Computed values

r2SCAN ΔSCF on r2SCAN+rVV10 geometries run on (0001) face of hexagonal-phase La2O3 after hydroxylation, with OH at an areal density of 10.0 nm⁻², surface O atom (bonded to O and 5 La; 3.4 Å below the adsorbate-free surface's top heavy atom) beside reacted Cl2 (split into 2 × Cl (on La)), adsorption density 0.83 nm⁻² (remark: its lab check passed, but had no case like this; one of several forms of this termination; the surface is metastable, as it has a lower form; the substrate's O line converged slowly; other products may be lower) finished: O 1s BE shift from the substrate line (initial-state part only) = 2.50 eV
r2SCAN ΔSCF on r2SCAN+rVV10 geometries run on (101) face of alpha-cristobalite SiO2 carrying 4.9 hydroxyls per square nanometre as single silanols, surface O atom (bonded to Si, and to Sb of the adsorbate; 0.4 Å below the adsorbate-free surface's top heavy atom) beside the adsorbed product of the step O-Sb(OEt)2* + H → O-Sb(OEt)(OCHMe)* + H2 (earlier: Sb(OEt)3 binds at O-H and loses OEt as EtOH), adsorption density 0.61 nm⁻² (remark: its lab check passed, but had no case like this; the product may have lower forms) finished: O 1s BE shift from the substrate line (initial-state part only) = -0.30 eV
PBEsol ΔSCF on HSE06 geometries run on SiO2 on Si(111), O atom (bonded to 2 Si at 1.64 to 1.66 Å with an angle of 137°; 1.7 Å from the defect's centre; 1.9 Å into the amorphous SiO2 from the interface) at a Si dangling bond (backed by two O and one Si) (charge 0; spin moment 1 μB; 1.4 Å into the amorphous SiO2 from the interface) in a stack (remark: atoms' shifts narrowly missed their lab check; one small model of the interface) finished: initial-state contribution to the O 1s core-level shift relative to the same atom without the defect = 0.19 eV, final-state contribution to the O 1s core-level shift relative to the same atom without the defect = -0.35 eV